First-principles data

HISS + one-dimensional multiphonon theory with HSE06 coupling predicts that interstitial B in 4H-SiC [P63mc] (net spin 0 μB at charge +1 and 1 μB at charge 0, in a metastable form at charge +1) (remark: one charge is never the lowest (negative U); other routes probably dominate; such values missed their lab check badly, and real capture can be far faster) has an electron-capture cross section of the +1 charge state at 300 K, direct multiphonon process of 2.2e-18 cm² and a hole capture cross-section σp at 300 K via direct multiphonon emission, defect charge q = 0 before capture of 1.4e-23 cm².
r2SCAN + one-dimensional multiphonon theory with HSE06 coupling gives Nb on Hf's site in monoclinic HfO2 [P21/c] (net spin 1 μB at charge 0 and 2 μB at charge -1) (remark: from an extrapolated curve; such values missed their lab check badly, and real capture can be far faster) an electron-capture cross section of the 0 charge state at 300 K, direct multiphonon process of 2.6e-15 cm².
DD-r2SCAN + one-dimensional multiphonon theory with HSE06 coupling gives a Ga antisite on the N site (Ga_N) in wurtzite GaN (N↑ − N↓ equivalent to 0 μB at q = +4 and 1 μB at q = +3) (remark: one charge is never the lowest (negative U); other routes probably dominate; the repulsion is overstated; depends on where the coupling is taken; such values missed their lab check badly, and real capture can be far faster) a hole capture cross-section σp at 300 K via direct multiphonon emission, defect charge q = +3 before capture of 3.7e-23 cm².
r2SCAN + one-dimensional multiphonon theory with HSE06 coupling predicts that an interstitial H atom adjacent to a substitutional P impurity at the Si site (H_i–P_Si) in beta-N4Si3 (N↑ − N↓ equivalent to 1 μB at q = -1 and 0 μB at q = -2) (remark: it has rearranged away from the named sites; one charge is never the lowest (negative U); such values missed their lab check badly, and real capture can be far faster) has an electron-capture cross section of the -1 charge state at 300 K, direct multiphonon process of 3.7e-18 cm².
r2SCAN + one-dimensional multiphonon theory with HSE06 coupling gives a substitutional Cu impurity (Cu_Si) in diamond cubic Si (N↑ − N↓ equivalent to 0 μB at q = -1 and 1 μB at q = -2) (remark: the spin is unsure; such values missed their lab check badly, and real capture can be far faster) an electron-capture cross section of the -1 charge state at 300 K, direct multiphonon process of 7.8e-18 cm².
HISS + one-dimensional multiphonon theory with HSE06 coupling gives an interstitial H atom adjacent to a substitutional Sn impurity at the Ga site (H_i–Sn_Ga) in GaInO4Zn [P2/m] (cation-ordered structure, total magnetic moment 1 μB for q = +1 and 0 μB for q = 0, metastable configuration at q = +1) (remark: one charge is never the lowest (negative U); the pair isn't bound at some charges; one vibration describes it poorly; other routes probably dominate; such values missed their lab check badly, and real capture can be far faster) a hole capture cross-section σp at 300 K via direct multiphonon emission, defect charge q = 0 before capture of 3.9e-17 cm².